First-principles data

When the point defect Pb_Fe in L10 FeNi (1 in every 16 substituted) is calculated with r2SCAN+rVV10 (remark: doubtful: it includes the strain energy of another functional's geometry), the substitution energy is 1.93 eV.
We ran mBEEF on Tl substituting for Ga (4-fold site) in Sr2Ni4Ga3Sn (space group C222) (1 in 9) (remark: doubtful: it includes the strain energy of another functional's geometry) and found that its substitution energy is 0.75 eV.
When Zn substituting for Cr (4-fold site) in CuCr5Se8 (space group I-4m2) (1 in 10) is calculated with HSE06, the substitution energy is -0.25 eV.
When the point defect Au_Ge in tetragonal GeS₂ (space group I-42d) (1 in every 10 substituted) is calculated with MACE-MPA-0+D3(BJ) (machine-learned potential), the substitution energy is 3.20 eV.
We ran HSE06 on Cl substituting for O (site 3 of 3) in KBa3Nb4O12 (space group P4/mmm) (1 in 24) and found that its substitution energy is 4.62 eV.
We ran MACE-MPA-0 (machine-learned potential) on the point defect As_O in cubic ReO₃ (space group Pm-3m) (1 in every 24 substituted) and found that its substitution energy is 5.18 eV.
We ran PBEsol on the point defect In_Bi in rhombohedral BiCoLa₃ (space group R-3m) (1 in every 7 substituted) and found that its substitution energy is 0.90 eV.
We ran r²SCAN on the point defect Lu_Pb in tetragonal PbSe₂ (space group I4/mcm) (1 in every 8 substituted) (remark: doubtful) and found that its substitution energy is -2.73 eV.
We ran PBEsol on As substituting for Ge (site 1 of 2) in Si3CGe2 (space group P3m1) (1 in 8) and found that its substitution energy is -0.10 eV.
When the point defect Ta_Ca in rhombohedral YCaS₂ (space group R-3m) (1 in every 7 substituted) is calculated with PET-OMat-S (machine-learned potential), the substitution energy is 4.20 eV.
We ran r²SCAN on the point defect Te_I in rhombohedral NaICl₂ (space group R-3m) (1 in every 7 substituted) and found that its substitution energy is 0.96 eV.
When the point defect Sb_As (8-fold site) in orthorhombic Ca₆As₃O₂ (space group Fmmm) (1 in every 9 substituted) is calculated with PBEsol, the substitution energy is 0.68 eV.
When the point defect As_O in rocksalt BaO (1 in every 16 substituted) is calculated with SevenNet-l3i5 (machine-learned potential), the substitution energy is 5.11 eV.
We ran PBEsol on the point defect Nb_Sc in cubic GaCoIrSc (space group F-43m) (1 in every 8 substituted) and found that its substitution energy is 0.83 eV.
When Ca substituting for Y (next to 1 Sn, 6 Y and 7 Zn) in Y4Zn3Sn (space group R-3m) (1 in 16) is calculated with PET-OMat-S (machine-learned potential), the substitution energy is 0.33 eV.
When the point defect Nb_Ge in tetragonal ZnCu₂GeTe₄ (space group I-4) (1 in every 4 substituted) is calculated with r²SCAN, the substitution energy is 0.22 eV.
We ran PBEsol on P substituting for S (site 5 of 5) in Mg2Pb5S5Se2 (space group Cm) (1 in 15) and found that its substitution energy is 2.06 eV.
We ran r2SCAN+D3(BJ)-ATM+SOC on the point defect Nb_Hf in tetragonal Ag₂TiHf (space group P4mm) (1 in every 8 substituted) (remark: doubtful: it includes the strain energy of another functional's geometry) and found that its substitution energy is 0.72 eV.
When the point defect Ba_Sr (14-fold site) in monoclinic Sr₁₀Si₁₀O (space group C2/m) (1 in every 20 substituted) is calculated with r2SCAN+D3(BJ)+SOC (remark: doubtful: it includes the strain energy of another functional's geometry), the substitution energy is 0.82 eV.
When Ga substituting for Au in Sr3Au2 (space group R-3) (1 in 12) is calculated with HSE06, the substitution energy is 0.99 eV.
When the point defect As_Ge in orthorhombic Sr₃GeO (space group Imma) (1 in every 8 substituted) is calculated with SevenNet-l3i5 (machine-learned potential), the substitution energy is -1.15 eV.
We ran HSE06 on the point defect Ir_Si in Mn5Si3-type Y₅Si₃ (1 in every 12 substituted) and found that its substitution energy is 0.46 eV.
We ran PBEsol on O substituting for N (site 5 of 5) in In4Al2N5P (space group P3m1) (1 in 15) (remark: doubtful) and found that its substitution energy is -1.98 eV.
When the point defect Zn_Cu in stannite-type CdCu₂GeTe₄ (1 in every 8 substituted) is calculated with MACE-MPA-0 (machine-learned potential), the substitution energy is -0.48 eV.